Computed values

DFT-r2SCAN run on Ag2Y3La (P4/mmm) finished: lattice constant a = 3.629 Å, unit cell dimension c = 12.66 Å
DFT-HSE06 run on CsCaN3O6 (R3) finished: lattice constant a = 7.923 Å, unit cell dimension c = 9.697 Å
DFT-HSE06 run on BiBa3NaO6 (R-3c), N dopant on an O site (N_O), 1 in 24 finished: lattice constant a = 10.40 Å, unit cell dimension c = 12.14 Å, mean separation between the doped site and its nearest neighbour (NN) = 2.171 Å, per-atom volume change ΔV/V_0 = 0.546 %
DFT-r2SCAN run on Bi2CdBa2 (Cmc21) finished: lattice constant a = 5.029 Å, b lattice parameter = 18.74 Å, unit cell dimension c = 8.560 Å